Simulation summary

rev-vdW-DF2 predicts that CH3CH(CH3)OH adsorbed on Ru(0001) precovered with 1.3 cod per nm² (1.59 nm² cell, cod: 1,5-cyclooctadiene) has a net Bader charge on the adsorbate of -0.04 e, a work function change on adsorption of -0.28 eV and a highest harmonic wavenumber of the adsorbate of 3359 cm-1.

rev-vdW-DF2 predicts that the NH2 adsorbate on Ir(211) precovered with acetylacetonate (acac) at an areal density of 1.6 nm⁻² (1.82 nm² cell, acac: acetylacetonate) (remark: the layer has a lower arrangement that the search missed; the search may have missed a lower arrangement of the layer) has a net Bader charge on the adsorbate of -0.24 e, a work function change on adsorption of -0.19 eV and a highest harmonic wavenumber of the adsorbate of 3453 cm-1.

rev-vdW-DF2 predicts that Rh(MeCp)(chd) adsorbed on Rh(211) precovered with 11.2 H per nm² (1.78 nm² cell, chd: 1,3-cyclohexadiene) (remark: an adsorbate's ring lies on the surface, and has nearly left its metal) has a net Bader charge on the adsorbate of 0.08 e, a work function change on adsorption of -1.33 eV and a highest harmonic wavenumber of the adsorbate of 3088 cm-1.

r²SCAN+rVV10 predicts that Zr(NMe2)4 adsorbed on bare wurtzite ZnO(10-10) (intact molecule, surface coverage 0.54 nm^-2) has a net Bader charge on the adsorbate of 0.28 e and a vacuum level shift on adsorption of -0.84 eV.

r²SCAN+rVV10 gives NH2 adsorbed on bare ZrN(100) (coverage 0.73 per nm², intact) (remark: the program warned about an electronic state) a net Bader charge on the adsorbate of -0.69 e, a work function change on adsorption of 0.01 eV and a magnitude of the adsorbate's Hirshfeld spin moment of 0.00 μB.

rev-vdW-DF2 gives Al(CH3)3 adsorbed on the Al-terminated Al3Ta(110) surface pre-covered by 8.6 Cl nm⁻² (lateral cell area: 1.4 nm²) (remark: the surface itself rearranges; the layer rearranges into a lower form than its reference; the layer has a lower arrangement that the search missed; may include a further rebuilding of the surface) a net Bader charge on the adsorbate of 0.01 e, a work function change on adsorption of 0.30 eV and a highest harmonic wavenumber of the adsorbate of 3005 cm-1.

rev-vdW-DF2 gives atomic nitrogen adsorbed on molybdenum (110) with CO preadsorbed at 10.7 per nm² (lateral cell area: 1.12 nm²) a net Bader charge on the adsorbate of -1.11 e, a work function change on adsorption of -0.04 eV and a highest harmonic wavenumber of the adsorbate of 569 cm-1.

rev-vdW-DF2 gives Al(iPr-amd)I adsorbed on Al/Cu-terminated η2-CuAl(001) (axes b < c < a) (iPr-amd: N,N'-diisopropylacetamidinate) a net Bader charge on the adsorbate of -1.12 e, a work function change on adsorption (one adsorbate per 1.48 nm²) of -0.26 eV and a highest harmonic wavenumber of the adsorbate of 3041 cm-1.

rev-vdW-DF2 predicts that Si3H8 adsorbed on Si-terminated tetragonal MoSi2(112) precovered with 3.6 (Cp) per nm² (lateral cell area: 1.65 nm²) (remark: the search may have missed a lower arrangement of the layer) has a net Bader charge on the adsorbate of 0.00 e, a work function change on adsorption of 0.03 eV and a highest harmonic wavenumber of the adsorbate of 2176 cm-1.

r²SCAN+rVV10 predicts that HNMe2 adsorbed on fluorinated bixbyite Y2O3(111), with 9.3 F per nm² (intact molecule, surface coverage 0.52 nm^-2) (remark: one of several forms of this termination) has a net Bader charge on the adsorbate of 0.07 e and a vacuum level shift on adsorption of -0.42 eV.

rev-vdW-DF2 gives SiH2CH3 adsorbed on the mixed nickel/silicon-terminated (111) face of NiSi already carrying 7.8 nickel adatoms per square nanometer (lateral cell area: 1.16 nm²) (remark: a bond is so stretched that an adsorbate may be little more than its pieces; an adsorbed state may be short-lived) a net Bader charge on the adsorbate of 0.17 e, a work function change on adsorption of -0.16 eV and a highest harmonic wavenumber of the adsorbate of 3018 cm-1.

r²SCAN+rVV10 gives NF3 adsorbate on Si(110) with a complete Si–H termination layer (intact molecule, surface coverage 0.80 nm^-2) (remark: at best metastable, as a reacted form is lower in r2SCAN+rVV10) a net Bader charge on the adsorbate of -0.02 e and a vacuum level shift on adsorption of 0.05 eV.

rev-vdW-DF2 predicts that Si2H6 adsorbed on the Si-terminated NiSi2(111) surface pre-covered by 8.7 Cl nm⁻² (lateral cell area: 1.15 nm²) (remark: the surface itself rearranges) has a net Bader charge on the adsorbate of 0.01 e, a work function change on adsorption of 0.02 eV and a highest harmonic wavenumber of the adsorbate of 2171 cm-1.

rev-vdW-DF2 predicts that SiI3 adsorbed on Co/Si-terminated CoSi(100) precovered with 7.7 O per nm² (1.17 nm² cell) (remark: the surface itself rearranges; the layer rearranges into a lower form than its reference; the layer has a lower arrangement that the search missed) has a net Bader charge on the adsorbate of 0.12 e and a work function change on adsorption of -0.18 eV.

r²SCAN+rVV10 predicts that Si2Cl6(ads) on freestanding ML-WSe2 (intact molecule, surface coverage 0.66 nm^-2) has a net Bader charge on the adsorbate of -0.02 e and a vacuum level shift on adsorption of -0.06 eV.

rev-vdW-DF2 gives MoF6(ads) on Mo3Si(110) (Si-term., 3.0 N(CH3)2/nm² preadsorbed) (lateral cell area: 1.35 nm²) (remark: the layer rearranges into a higher form than its reference, and a lower one may exist) a net Bader charge on the adsorbate of -1.66 e, a work function change on adsorption of 1.29 eV and a highest harmonic wavenumber of the adsorbate of 622 cm-1.

r²SCAN+rVV10 gives SiF4 adsorption on GaN(0001) covered by NH2 on 0.75 and NH3 on 0.25 of the top Ga atoms (intact molecule, surface coverage 0.95 nm^-2) (remark: the slab has an unscreened polarization field) a net Bader charge on the adsorbate of -0.04 e and a vacuum level shift on adsorption of 0.16 eV.

r²SCAN+rVV10 predicts that Ti(NMe2)4 adsorbed on fluorinated rutile SnO2(110), with 4.7 terminal F and 4.7 bridging F per nm² (intact molecule, surface coverage 0.78 nm^-2) (remark: the gap nearly closes, so it's sensitive to the cell and method; at best metastable, as a reacted form is lower in r2SCAN+rVV10) has a net Bader charge on the adsorbate of 1.11 e, a vacuum level shift on adsorption of -3.57 eV and a magnitude of the adsorbate's Hirshfeld spin moment of 1.16 μB.

r²SCAN+rVV10 gives W(NtBu)2(NMe2)2 adsorbed on bare MgO(100) (intact molecule, surface coverage 0.57 nm^-2) a net Bader charge on the adsorbate of -0.30 e and a vacuum level shift on adsorption of -0.21 eV.

rev-vdW-DF2 gives SiI2CH3 adsorbed on the Si/Ti-terminated Ti5Si3(0001) surface (remark: the program warned about an electronic state) a net Bader charge on the adsorbate of -0.81 e, a work function change on adsorption (one adsorbate per 1.44 nm²) of -0.15 eV and a highest harmonic wavenumber of the adsorbate of 3043 cm-1.

r²SCAN+rVV10 predicts that CF2 on α-quartz SiO2(0001) with a surface F density of 9.7 nm⁻² (intact molecule, surface coverage 0.70 nm^-2) (remark: at best metastable, as a reacted form is lower in r2SCAN+rVV10) has a net Bader charge on the adsorbate of 0.03 e and a vacuum level shift on adsorption of -0.19 eV.

rev-vdW-DF2 gives Al(CH3)3 adsorbed on the Al-terminated Al3Ti(110) surface pre-covered by 10.0 Cl nm⁻² (lateral cell area: 1.4 nm²) (remark: the surface itself rearranges; the layer has a lower arrangement that the search missed; may include a further rebuilding of the surface) a net Bader charge on the adsorbate of 0.01 e, a work function change on adsorption of 0.27 eV and a highest harmonic wavenumber of the adsorbate of 3001 cm-1.

r²SCAN+rVV10 gives SiMe2(NMe2)2 adsorbed on fluorinated anatase TiO2(101), with 5.2 terminal F and 5.2 bridging F per nm² (intact molecule, surface coverage 0.86 nm^-2) (remark: the gap nearly closes, so it's sensitive to the cell and method) a net Bader charge on the adsorbate of 0.68 e, a vacuum level shift on adsorption of -2.19 eV and a magnitude of the adsorbate's Hirshfeld spin moment of 0.63 μB.

rev-vdW-DF2 predicts that W(CO)3* on W(110) has a net Bader charge on the adsorbate of -2.75 e, a work function change on adsorption (one adsorbate per 1.14 nm²) of 0.08 eV and a highest harmonic wavenumber of the adsorbate of 1287 cm-1.